DFT results

At the DFT-PBEsol level, the (110) surface of FeLa3C3 (Cmcm) (film thickness 13.4 Å) shows a density of states N(E) averaged over approximately E_F ± 0.2 eV of 0.654 states/eV per atom, a spin polarisation in the vicinity of the Fermi level of -7.62 % and a highest spin magnetic moment among all atomic sites of 0.624 μB.
According to DFT-r2SCAN, ZnCdMgS3 (P6_3mc) has a V/N of 22.5 Å^3/atom.
At the OFR2 level, neutral Vac_Au in Au2Cr (I4/mmm) (gold-rich, 24 atoms/cell) (remark: doubtful: it includes the strain energy of another functional's geometry) shows a defect formation enthalpy ΔH_f of 1.42 eV.
According to DFT-PBEsol, GaAlSb2O8 (P2) has a formation energy referenced to the Pnc2 phases of GaSbO4 and AlSbO4 of 0.556 meV/atom.